crystal, space group, system, theory, remark, result
vanadium monoselenide, Cmcm, "Mo substitutional on vanadium (Mo_{V}), 1 out of 16", WC, -, net spin magnetic moment per cell 1 μB; largest on-site spin moment 2.368 μB
Cr₂MoVN₄, P6̄m2, "Al substitutional on Cr (Al_{Cr}), 25% Al-doped", r2SCAN meta-GGA, -, density of electronic states g(E) within roughly 0.4 eV on either side of the Fermi level 0.405 states/eV per atom
ordered Mg₂RhSn₀.₅Ge₀.₅(112̄0), P6̄m2, film 11.0 angstroms in thickness, HSE06 hybrid DFT, -, calculated energy gap 0.00 eV
Mo₃ReS₆Se₂, Pmm2, -, GFN1-xTB (tight binding), doubtful: it relaxed to a cell whose proportions differ from the given one's by over 8%, density of electronic states g(E) within roughly 0.4 eV on either side of the Fermi level 0.251 states/eV per atom
Ag₃Cu₃P₂S₈, P1, "Hg substitutional on Cu (Hg_{Cu}) (site 2 of 3), 1 out of 6", SCAN+rVV10, -, net spin magnetic moment per cell 0.972 μB; largest on-site spin moment 0.240 μB
HP-LaPdSn(101̄0), -, film 13.1 angstroms in thickness, HSE06 hybrid DFT, -, calculated energy gap 0.00 eV
V2CoPd, P4/mmm, "(110) surface, 7.4 Å film", r2SCAN meta-GGA, -, density of electronic states g(E) within roughly 0.2 eV on either side of the Fermi level 1.002 states/eV per atom
silver(II) sulfate(100), I4̄, film 11.7 angstroms in thickness, DFT-LDA, doubtful: it includes the strain energy of another functional's geometry, specific surface energy 0.26 J/m²
Bi2Sb3GaTe9, Cm, "sheet, 1 layer", HSE06+D3(BJ), doubtful: this k-mesh is coarse for a metal, EA 4.58 eV
MgCd2Hf3N6, P31m, -, N12-SX, -, calculated energy gap 3.01 eV
HfCo₂Ga₅(100), I4/mmm, film 3.9 angstroms in thickness, r2SCAN meta-GGA, -, workfunction 4.33 eV
Hg3SSe2, Cc, "(010) surface, 19.3 Å film", BEEF-vdW, doubtful: the gap is so narrow that the bands may be crossed or inverted, calculated energy gap 0.12 eV
Pb₂HgO₂Cl₂(010), C2/m, film 9.7 angstroms in thickness, TASK, -, EA 2.15 eV
Mn₅Co₂, C2/c, -, r2SCAN meta-GGA, -, Debye temperature derived from elastic moduli 643.0 K
Co2Ag2Cu, -, "(001) film, about 11 Å thick (on the ordered crystal's own axes), with Ni for the outermost Ag", DFT (PBEsol), -, mean nearest-neighbour distance 2.406 Å; thickness t measured between outermost atomic centres 8.580 Å; substituent–host NN distance in the slab 2.364 Å
arsenic triselenide, P3̄m1, "2D sheet, 3L", HISS, -, ionisation energy 5.67 eV
BaNiAuP, P4/nmm, -, HSE06 hybrid DFT, -, density of electronic states g(E) within roughly 0.2 eV on either side of the Fermi level 0.515 states/eV per atom
Ca₂Sr₆NiPd, Amm2, -, MACE-MPA-0 (machine-learned potential), -, isotropic shear modulus μ (Hill approximation) 10.44 GPa; Hill-averaged Young's modulus 25.99 GPa; highest Γ-point phonon frequency of the simulation cell 161.1 cm^-1; enthalpy of mixing ΔH_mix from the I4mm end members CaSr₃Pd and CaSr₃Ni 0.793 meV per atom; polycrystalline Poisson's ratio ν (Hill average) 0.245; polycrystalline longitudinal sound velocity 3.235 km s⁻¹
Sc₂MnGe₂, P4/mbm, -, DFT (PBEsol), not the ground state, bulk modulus B 97 GPa
LaCo4B4, P42/n, -, DFT-LDA, -, calculated energy gap 0.00 eV
LaIrCoO6, P312, "(11-20) surface, 10.1 Å film", DFT (PBEsol), -, magnetic moment per atom 0.22 μB per atom
Ti₃Ta₂C₄(001), C2/m, film 19.6 angstroms in thickness, r2SCAN meta-GGA, -, workfunction 3.77 eV
trirutile nickel tantalate, -, "Al substitutional on Ni (Al_{Ni}), 1 out of 4", PBEsol+DMFT, -, largest local d moment surviving at long times in the paramagnet 1.856 μB; maximum short-time (τ = 0) d-shell moment 1.903 μB
InGa2Al5As8, Cm, "neutral Al vacancy (site 2 of 5), 32-atom cell", DFT (PBEsol), doubtful, net spin magnetic moment per cell 0.289 μB; largest on-site spin moment 0.069 μB